| Compound | Symmetry | System | Functional | Remark | Total magnetic moment per atom [Bohr magnetons per atom] |
|---|---|---|---|---|---|
| Pt4Ni5 | I4/mmm, tetragonal | +0.8% equibiaxial strain in (001) | BEEF-vdW | - | 0.52 |
| Mn4GeC2As | P-6m2, hexagonal | - | r²SCAN | - | 1.14 |
| Ni2CuSn | P4/mmm, tetragonal | in the Pd2CuSn lattice | GGA-PBEsol | - | 0.00 |
| CrPt5P | P4/mmm, tetragonal | FM | r²SCAN-L | - | 0.47 |
| CoCr2SnO6 | R3, rhombohedral | - | HSE | - | 0.30 |
| CoNiAgAl3 | P4mm | - | DFT-LDA | - | 0.06 |
| L12 Ni3In | - | applied [001]–[110] shear of +1.5% | optB86b-vdW | - | 0.18 |
| Mn4GaGe3 | R3 | +2.4% biaxial strain in the (10-10) plane | GGA-PBEsol | - | 0.88 |
| CuFeBi | P4/nmm, tetragonal | under uniaxial strain of -0.8% in the [001] direction | r²SCAN | - | 0.90 |
| Mn3PdNi4 | I4/mmm, tetragonal | - | r²SCAN | - | 1.67 |
| Cu2NiO2 | C2/c, monoclinic | spin-parallel state | PBEsol+SOC | - | 0.40 |
| Mn5Te4 | I4/m | spins alternating (001) planes | HSE | - | 0.00 |
| MnFe8Pt3Pd4 | P4mm, tetragonal | in the MnFe8Co3Pd4 lattice | r²SCAN | - | 1.93 |
| β-oxygen (O) | - | -1% equibiaxial strain in (0001) | r²SCAN+D3(BJ)+SOC | - | 1.00 |
| Co5Ni3 | Cmmm | - | r²SCAN | - | 1.39 |
| MnPt4Cd3 | Pmmm, orthorhombic | in the MnPt4Zn3 lattice | DFT-LDA | - | 0.55 |
| Mn2CoNi | Cmmm, orthorhombic | - | OFR2 | - | 0.76 |
| YMn2B2 | I4/mmm, tetragonal | - | LDA+SOC | - | 0.29 |
| BaCoBi2 | Cmcm, orthorhombic | - | r²SCAN | - | 0.25 |
| U2PdC2 | I4/mmm | - | r²SCAN | - | 0.69 |
| Mn4RhPt | F-43m, cubic | - | DFT-LDA | not the ground state | 0.55 |
| La2NiVO6 | R-3, rhombohedral | - | PBEsol+SOC | - | 0.10 |
| MnPtSe3S | Pm | spins up-up-down | TASK | - | 0.17 |
| ordered Nb0.75Ta0.25Co | P4/mmm, tetragonal | - | r²SCAN+SOC | - | 0.91 |
| CsCl-type CoSi | Pm-3m | spins alternating (110) planes | r²SCAN | - | 0.00 |
| trirutile-type NiTa2O6 | - | - | EV93 | - | 0.22 |
| TaMnSe5 | P21/m, monoclinic | ferromagnetic (010) planes stacked antiferromagnetically | PBEsol+SOC | - | 0.00 |
| Mg2VTaN4 | P2/m | - | BEEF-vdW | - | 0.00 |
| MnCo2InN | P4/mmm, tetragonal | uniaxial [001] strain of +1.6%, laterally clamped | GGA-PBEsol | - | 0.80 |
| LaSm3N4 | Pm-3m, cubic | under uniaxial strain of -3.6% in the [110] direction | HSE | - | 1.88 |
| MnPt7 | Cmmm, orthorhombic | +1.5% equibiaxial strain in (001) | WC | - | 0.53 |
| Fe5Co2 | C2/m, monoclinic | - | r²SCAN | - | 2.40 |